Calculated properties

Crystal & Space group & System & Theory & Remark & Result \\
\hline
amorphous InGaZnO4 & - & In atom (bonded to 5 O; 3.13 Å from the defect) at interstitial H (charge -1; as H on metal; nearest metals Ga at 1.8 Å, In at 1.9 Å, Ga at 2.7 Å, Zn at 3.0 Å and In at 3.1 Å) & DFT-r2SCAN & not checked against measurements; a learned potential made the glass; usually not the lowest form at this charge; without the cell's charged background, about 0.2 eV higher per unit of positive charge; with the core hole its sign may differ & ΔE$_B$(In 1s, initial state) with respect to the pristine-film In average 0.62 eV; ΔE$_B$(In 1s, initial state) with respect to the same site in the defect-free cell -0.03 eV \\
freestanding HfO$_2$ membrane with (011) faces and 8 cation layers, derived from the monoclinic P21/c polymorph & - & with 2 × (O replaced by 2 F) on each face per 37 Å² cell & r2SCAN on r2SCAN+rVV10 geometries & not checked against measurements & surface energy σ (mean of both faces, relative to the crystal and free HF and H2O at 0 K) -0.5 J/m²; energy above the monoclinic bulk (space group P21/c), with HF and H$_2$O referenced to the free molecules at 0 K -147.3 meV per cation; energy of the exchange reaction between the bare film and HF, evolving H$_2$O, per O replaced by 2 F (negative if exothermic) -2.627 eV; size of the vacuum-level shift from one face to the other 0.00 eV \\
wurtzite-structure GaN with 16.7% of its cation sites occupied by Lu & - & (0001) film at +3% biaxial strain, one quasi-random Ga40Lu8N48 cell, single domain & DFT-r2SCAN & not checked against measurements & elastic stiffness C$_{11}$ 262 GPa; elastic stiffness C$_{12}$ 99 GPa; elastic stiffness C$_{13}$ 99 GPa; elastic stiffness C$_{33}$ 245 GPa; elastic stiffness C$_{44}$ 90 GPa \\
alpha-Al2O3 & R-3c & interstitial Cl, in the lowest form on its migration path & DFT-r2SCAN & a rival form or path lies close; not checked against measurements & lowest of the three principal elastic dipole components, charge +1, Fermi level pinned to the VBM (positive = lattice dilation) 22.8 eV; intermediate principal component of the defect elastic dipole in charge state +1, Fermi energy at the valence-band maximum, positive for a defect that expands the host 37.8 eV; P$_{max}$(q = +1, E$_F$ = E$_{VBM}$), largest eigenvalue of the elastic dipole tensor (positive = expansion) 43.1 eV \\
S substituting for Ti at the coincidence interface of C54 TiSi2(001) with Ru(0001) & - & one solute atom per 0.79 nm², matched at 1:3 surface cells, rotated by 29.9°, Ru strained by 2% and 1.4%, with a the shortest axis and c the longest & DFT-PBEsol & the same calculation in r2SCAN missed its lab check; an idealized interface, with no sites tried inside the Ru; the conductor would break within itself first & change in Griffith work of interfacial separation per solute atom (Rice-Wang, negative if embrittling), solute on the TiSi$_2$ fracture surface -3.35 eV \\
the reaction Ni(PF3)4(g) + SiH4(g) → NiSi(s) + 4 PF3(g) + 2 H2(g) & - & - & RPBE//rev-vdW-DF2 & this method missed its lab check, putting depositions too far uphill & ZPE-uncorrected reaction energy (electronic energies only) 0.52 eV; reaction free energy ΔG(T = 200 °C, p$_i$ = 1 bar for each gas) -2.50 eV; reaction free energy ΔG(T = 300 °C, p$_i$ = 1 bar for each gas) -3.07 eV; reaction free energy ΔG(T = 400 °C, p$_i$ = 1 bar for each gas) -3.62 eV \\
K4P3 & Cmcm & r2SCAN structure, axes a < b < c & LAK & without dispersion, so weakly bound layers or chains may lie too far apart & a-axis ρ₀λ figure of merit in the constant-mean-free-path approximation 29.2 ×10⁻¹⁶ Ω m²; ρ₀λ product along b (constant mean free path approximation) 1040 ×10⁻¹⁶ Ω m²; resistivity–mean free path product for transport along c, constant-λ approximation 222 ×10⁻¹⁶ Ω m²; resistivity times electron mean free path (same λ for all states, from the directional mean of the conductivity) 75.6 ×10⁻¹⁶ Ω m² \\
amorphous In-Ga-Zn oxide (In:Ga:Zn = 1:4:1) & - & O atom (bonded to 4 Ga; 3.60 Å from the defect) at an O vacancy holding one H (charge -1; as H on metal; the missing O was bonded to 3 Ga; nearest metals Ga at 1.8 Å, Ga at 2.2 Å, Ga at 2.4 Å, Ga at 2.8 Å and Zn at 3.2 Å) & LAK on r2SCAN geometries & such values missed their lab check; a learned potential made the glass; it may ionize in a larger cell; metals trap two of the electrons, and in HSE06 such forms are almost never as stable as charge +1 & C_Q(¹⁷O) 2.55 MHz \\